Computed values

With r2SCAN, we obtain for orthorhombic BaB4Se7 (space group No. 31) a heat of formation of -0.6 eV atom⁻¹. Calculations on tetragonal Ba2Cu4GeSb3 (space group No. 115) with r2SCAN yield a heat of formation of -0.5 eV atom⁻¹. With r2SCAN, we obtain for Sr3CaZn (space group C2/m) a heat of formation of -0.1 eV atom⁻¹. With r2SCAN, we obtain for monoclinic Ti3GaC (space group No. 12) a heat of formation of -0.7 eV atom⁻¹. Calculations on orthorhombic CdCrSnS4 (space group No. 74) with r2SCAN yield a heat of formation of -0.7 eV atom⁻¹. Calculations on Tl2Ra2Cu2HgO8 (space group I4mm) with r2SCAN+U yield a heat of formation of -1.3 eV atom⁻¹. With r2SCAN+U, we obtain for CuCoO3 (space group R-3) a heat of formation of -0.9 eV atom⁻¹. With r2SCAN, we obtain for orthorhombic CaCu2Zn10 (space group No. 69) a heat of formation of -0.2 eV atom⁻¹. With r2SCAN, we obtain for trigonal RbCd2F6 (space group No. 162) a heat of formation of -2.3 eV atom⁻¹. With r2SCAN+rVV10, we obtain for Li2CdI4 (space group I-4) a heat of formation of -1.1 eV atom⁻¹. Calculations on triclinic NaCa6TiSi4O16(O2) (space group No. 2) with r2SCAN yield a heat of formation of -3.0 eV atom⁻¹. Calculations on trigonal Ti6Al2O (space group No. 164) with r2SCAN yield a heat of formation of -0.9 eV atom⁻¹.